Ba₃ZnO₄ (space group R3̄c), neutral vacancy on the Ba sublattice, 32-atom cell, from the pure elements
functional: r²SCAN
formation enthalpy: 7.2 eV

NbFeNiGa (space group F4̄3m), neutral vacancy on the Ga sublattice, 32-atom cell, from the pure elements
functional: SevenNet-l3i5 (machine-learned potential)
formation enthalpy: 2.8 eV

CuNi3Sn2Sb (space group Cm), neutral Cu vacancy, 35-atom cell, from the pure elements
functional: PBEsol
formation enthalpy: 0.6 eV

YCuAl₂ (space group C2/m), neutral vacancy on the Cu sublattice (site 1 of 2), 36-atom cell, from the pure elements
functional: r²SCAN+SOC
remark: doubtful: it includes the strain energy of another functional's geometry
formation enthalpy: 1.8 eV

Ba2HgPSb (space group P-1), neutral O interstitial, 30-atom cell, from the pure elements
functional: LDA
remark: doubtful: it includes the strain energy of another functional's geometry
formation enthalpy: -3.3 eV

Hf4SeS (space group P-6m2), neutral S vacancy, 24-atom cell, from the pure elements
functional: PBEsol
formation enthalpy: 4.4 eV

In₅AlNP₅ (space group Cm), neutral vacancy on the In sublattice (site 1 of 5), 24-atom cell, from the pure elements
functional: HSE06
remark: doubtful: it includes the strain energy of another functional's geometry
formation enthalpy: 4.6 eV

Mg₂CdZn₄O₇ (space group R3m), neutral vacancy on the O sublattice (site 2 of 7), 42-atom cell, from the pure elements
functional: r²SCAN
formation enthalpy: 4.2 eV

Sc₅TeSe₅ (space group P1̄), neutral Sc-on-Se antisite defect (site 1 of 3), 33-atom cell, from the pure elements
functional: AM05
remark: doubtful: it includes the strain energy of another functional's geometry
formation enthalpy: 3.0 eV

MgZn₃SeTe₃ (space group Cm), neutral Te-on-Se antisite defect, 32-atom cell, from the pure elements
functional: HSE06
remark: doubtful: it includes the strain energy of another functional's geometry
formation enthalpy: 0.6 eV

Mg₄AlNbO₈ (space group F4̄3m), neutral vacancy on the Mg sublattice, 56-atom cell, from the pure elements
functional: MACE-MPA-0 (machine-learned potential)
formation enthalpy: 7.0 eV

AuSbS₂ (space group P1̄), neutral vacancy on the S sublattice (3-fold site), 32-atom cell, from the pure elements
functional: PBEsol
formation enthalpy: 1.5 eV